Calculated properties

| Crystal | Space group | Method | Result |
|---|---|---|---|
| HgIn2S3Te | P1 | r2SCAN+rVV10 | energy separation between the two highest valence bands 0.14 eV |
| Y3IrSn3 | C2/m | DFT-r2SCAN | C46 3.4 GPa |
| La4SeSiTe2 | P2/m | r2SCAN+rVV10 | electronic DOS at the Fermi energy 0.44 per eV per atom |
| Y3ThP4 | Cmmm | DFT-r2SCAN | per-atom electron population of the occupied Y(4d) states 1.9; per-atom electron population of the occupied Th(6d) states 2.6; per-atom electron population of the occupied Th(5f) states 0.6; band center ε_5f − E_F of occupied Th states -2.32 eV; per-atom electron population of the occupied P(3p) states 3.9; band center ε_3p − E_F of occupied P states -2.94 eV |
| UFeGeN | P4/nmm | DFT-r2SCAN | magnitude of the spin contribution to the uranium magnetic moment in the presence of SOC 1.02 μ_B; magnitude of the spin contribution to the iron magnetic moment in the presence of SOC 2.73 μ_B; total spin moment (SOC included) 3.74 μB per formula unit |
| Ca4In3Ge | P4/mmm | DFT-r2SCAN | reflectivity at 450 nm 50 %; reflectivity at 550 nm 62 %; reflectivity at 633 nm 69 %; reflectivity at 650 nm 70 % |
| Ag4La | I4/mmm | DFT-r2SCAN | ε_2^inter(3 eV) 5.1; ε_2^inter(5 eV) 7.8 |
| LiZr2Te4 | C2/m | r2SCAN+rVV10 | volume 28 Å^3/atom |
| MgFeF5 | P21/c | DFT-HSE06 | maximum absolute site-projected moment within Fe spheres 4.07 μ_B; maximum absolute site-projected moment within F spheres 0.12 μ_B |
| Br6Se8Ta3 | P-1 | r2SCAN+rVV10 | calculated bandgap 0.0 eV |
| Y8P3Te4Se | R-3m | r2SCAN+rVV10 | ε_2^inter(3 eV) 5.2; ε_2^inter(5 eV) 9.5 |
| Au2Ca5Sn | I4/mcm | DFT-r2SCAN | formation energy per atom -0.7 eV atom⁻¹ |